{"compound": "tetragonal Ta₅Ba₂O₉", "space_group": "P4/mmm, #123", "method": "PBEsol with the coupling to phonons", "Sommerfeld constant γ [mJ/(mol K²)]": 6.04}
{"compound": "ScTi2N3", "space_group": "P-3m1", "method": "PBEsol with the coupling to phonons", "Sommerfeld constant γ [mJ/(mol K²)]": 6.89}